First-principles data

gas-phase dissociative ionization e⁻ + SiF3(OPh) → SiF3⁺ + OPh + 2 e⁻ by PBE0-D3(BJ)//ωB97X-D3(BJ) (remark: not checked against measurements) → Eth (thermochemical, 0 K) 13.57 eV
gas-phase dissociative electron attachment e⁻ + MoCpBr → MoCp + Br⁻ by CCSD(T)//ωB97X-D3(BJ) (remark: not checked against measurements) → Eth (thermochemical, 0 K) 1.53 eV
the gas-phase dissociative ionization e⁻ + Sn(iPr)(NMe2)2 → Sn(NMe2)2⁺ + iPr + 2 e⁻ by r²SCAN-D4//ωB97X-D3(BJ) (remark: not checked against measurements) → Eth (thermochemical, 0 K) 7.47 eV
H⁻ production by DEA to gas-phase InH2I with InHI as the neutral fragment by PBE0-D3(BJ)//ωB97X-D3(BJ) (remark: not checked against measurements) → Eth (thermochemical, 0 K) 2.16 eV
gas-phase dissociative attachment (e + CF3CH2 → CH2⁻ + CF3), parent molecule: 2,2,2-trifluoroethyl radical by PBE0-D3(BJ)//ωB97X-D3(BJ) (remark: not checked against measurements) → Eth (thermochemical, 0 K) 3.95 eV
O⁺ fragment ion production via e⁻ + NbO(OH)2 → Nb(OH)2 + O⁺ + 2e⁻ in the gas phase by PBE0-D3(BJ)//ωB97X-D3(BJ) (remark: not checked against measurements) → Eth (thermochemical, 0 K) 20.90 eV
gas-phase dissociative electron attachment e⁻ + MoO(Me-amd) → MoO⁻ + Me-amd, Me-amd: N,N'-dimethylacetamidinato by ωB97M-V//ωB97X-D3(BJ) (remark: not checked against measurements; a ground state's spin is unsure) → Eth (thermochemical, 0 K) 3.41 eV
the gas-phase ion-pair formation e⁻ + C3F3 → CF2⁺ + C2F⁻ + e⁻, parent molecule: trifluoropropargyl radical by CCSD(T)//ωB97X-D3(BJ) (remark: not checked against measurements) → Eth (thermochemical, 0 K) 12.10 eV
gas-phase ion-pair formation e⁻ + SnCl3(NHtBu) → SnCl3⁻ + NHtBu⁺ (rearranged) + e⁻ by ωB97M-V//ωB97X-D3(BJ) (remark: not checked against measurements) → Eth (thermochemical, 0 K) 3.72 eV
Cl⁻ production by DEA to gas-phase TiCl(NH3) with Ti(NH3) as the neutral fragment by ωB97M-V//ωB97X-D3(BJ) (remark: not checked against measurements; a ground state's spin is unsure) → Eth (thermochemical, 0 K) 1.15 eV
process AuS(g) + e⁻ → Au(g) + S⁺(g) + 2e⁻ by ωB97M-V//ωB97X-D3(BJ) (remark: not checked against measurements; includes a large, rough spin-orbit shift) → Eth (thermochemical, 0 K) 13.04 eV
dissociative electron capture by gaseous MgCl(NH2) to give Mg(NH2)⁻ and atomic chlorine by PBE0-D3(BJ)//ωB97X-D3(BJ) (remark: not checked against measurements) → Eth (thermochemical, 0 K) 3.72 eV
gas-phase dissociative ionization e⁻ + AcOnBu → CH3CH2CH2CH2O⁺ (rearranged) + CH3CO + 2 e⁻, parent molecule: butyl acetate by r²SCAN-D4//ωB97X-D3(BJ) → Eth (thermochemical, 0 K) 10.17 eV
ion-pair production in the gas phase (e + MoF3Cl → MoF3⁺ + Cl⁻ + e) by ωB97M-V//ωB97X-D3(BJ) (remark: not checked against measurements) → Eth (thermochemical, 0 K) 9.21 eV
dissociative ionization channel e⁻ + GeH2(C2H4)(g) → GeH2⁺(g, loosely bound fragments) + C2H4(g) + 2 e⁻ by B2GP-PLYP-D3(BJ)//ωB97X-D3(BJ) (remark: not checked against measurements) → Eth (thermochemical, 0 K) 9.52 eV
gas-phase dissociative ionization e⁻ + SiH2(tBu) → SiH(tBu)⁺ + H + 2 e⁻ by PBE0-D3(BJ)//ωB97X-D3(BJ) (remark: not checked against measurements) → Eth (thermochemical, 0 K) 10.51 eV